Simulation summary

AgCuBaO₂ (space group C2/c, monoclinic) by DFT-PBEsol => formation energy from the elements -1.28 eV per atom
GaAl₄CuO₈ (space group R3m, rhombohedral) by DFT-PBEsol => formation energy from the elements -2.49 eV per atom
InSbTeO6 (space group P312) by DFT (r2SCAN) => formation energy from the elements -1.18 eV per atom
SnNa₂BaS₂Se₂ (space group C2, monoclinic) by DFT (LDA) (remark: doubtful: it includes the strain energy of another functional's geometry) => formation energy from the elements -1.19 eV per atom
TiNiCuZn (space group F-43m) by r2SCAN-L => formation energy from the elements -0.26 eV per atom
OsPdSb (space group F-43m) by DFT-PBEsol => formation energy from the elements 0.33 eV per atom
InBaLiSb₂ (space group I4̄m2, tetragonal) by PBEsol+D3(BJ) (remark: doubtful: it includes the strain energy of another functional's geometry) => formation energy from the elements -0.66 eV per atom
Sn₂ZrSe₆ (space group P3̄m1, trigonal) by HSE06+D3(BJ) => formation energy from the elements -0.81 eV per atom
YNiAl5 (space group P4/mmm) by vdW-DF-cx (remark: doubtful: it includes the strain energy of another functional's geometry) => formation energy from the elements -0.48 eV per atom
Al₃MgBa (space group I4̄m2, tetragonal) by hybrid DFT (HSE06) => formation energy from the elements -0.24 eV per atom
Ga₄BSb₅ (space group Imm2, orthorhombic) by N12 (remark: doubtful: it includes the strain energy of another functional's geometry) => formation energy from the elements 0.02 eV per atom
GaAlTa₈Ge₂ (space group P422, tetragonal) by r2SCAN+SOC => formation energy from the elements -0.34 eV per atom
HgCd₃Sb₄As₃P (space group R3m, rhombohedral) by rSCAN (remark: doubtful: it includes the strain energy of another functional's geometry) => formation energy from the elements 0.13 eV per atom
Cd₃MgS₃Te (space group Pmn2₁, orthorhombic) by DFT (LDA) (remark: doubtful: it includes the strain energy of another functional's geometry) => formation energy from the elements -0.76 eV per atom
Zn₅CdS₅Se (space group P3m1, trigonal) by r2SCAN+D3(BJ) (remark: doubtful: it includes the strain energy of another functional's geometry) => formation energy from the elements -0.94 eV per atom
Heusler AlRu₂Ta (space group Fm3̄m, cubic) by DFT (LDA) => formation energy from the elements -0.71 eV per atom
Cd₆Te₅Se (space group P31m, trigonal) by DFT-PBEsol => formation energy from the elements -0.41 eV per atom
AlGaS₃ (space group Cmc2₁, orthorhombic) by rSCAN (remark: doubtful: it includes the strain energy of another functional's geometry) => formation energy from the elements -1.05 eV per atom
Cs2RuBr2Cl4 (space group I4/mmm) by vdW-DF2 => formation energy from the elements -1.49 eV per atom
Mg₂SrAs₂O₈ (space group R3̄, rhombohedral) by r2SCAN+D3(BJ) => formation energy from the elements -2.36 eV per atom
GaRuMg₂ (space group P6₃/mmc, hexagonal) by rSCAN (remark: doubtful: it includes the strain energy of another functional's geometry) => formation energy from the elements -0.22 eV per atom
ordered Cd₀.₅Zn₀.₅Te (space group P3m1, trigonal) by rVV10 => formation energy from the elements -0.16 eV per atom
Pt₂Nb (space group Immm, orthorhombic) by RPA@r2SCAN => formation energy from the elements -0.76 eV per atom
Sc₂Ag₂CdMgTe₆ (space group P1, triclinic) by MS0 => formation energy from the elements -0.71 eV per atom